Simulation summary

## OH-terminated amorphous HfO2 (6.7 OH nm⁻²), band of the Hf-Cl stretch of Cl bonded to Hf (mixed with the antisymmetric Hf-O stretch of OH bonded to two Hf; one mode per cell) at the reacting site after the step O-H* + HfCl4 → O-HfCl3* + HCl, simulation cell of 1.2 nm²
rev-vdW-DF2 results
remark: not checked against measurements; one small patch, and a learned potential made the glass; the product may have lower forms; less sure, as it couples to atoms that were held
infrared intensity per cell for polarization perpendicular to the surface: 22 km/mol